Computed values

gas-phase reaction Ru(C2H5)Cp(CO) + Si(OOH)(OSiH3)3 → RuH(OOSi(OSiH3)3)(C2H5)Cp(CO), second reactant: a molecular model of a hydroperoxide; surface modeled: silica | ωB97X-D3(BJ) (remark: a species has a lower, rearranged form) | molar reaction entropy Δ$_{r}$S at T = 298 K and p = 1 bar: -220.6 J/(mol K) | zero-point energy difference (products minus reactants): 3.3 kJ mol⁻¹
gas-phase reaction Hf(CH3O)3Cp + Si(OH)(NH2)3 → Hf(OSi(NH2)3)(CH3O)2Cp + CH3OH, second reactant: a molecular model of a silanol on nitride; surface modeled: silicon nitride | ωB97X-D3(BJ) | molar reaction entropy Δ$_{r}$S at T = 298 K and p = 1 bar: -38.1 J/(mol K) | zero-point energy difference (products minus reactants): 1.9 kJ mol⁻¹
gas-phase abstraction MoH2Cp2 + H → MoHCp2 + H2 | ωB97X-D3(BJ) | molar reaction entropy Δ$_{r}$S at T = 298 K and p = 1 bar: 26.5 J/(mol K) | zero-point energy difference (products minus reactants): 0.9 kJ mol⁻¹
homogeneous gas reaction in which Al(CH$_{3}$)$_{2}$Cl and BH$_{3}$ swap ligands to yield AlH(CH$_{3}$)$_{2}$ and BH$_{2}$Cl | ωB97X-D3(BJ) | molar reaction entropy Δ$_{r}$S at T = 298 K and p = 1 bar: 14.1 J/(mol K) | zero-point energy difference (products minus reactants): -1.3 kJ mol⁻¹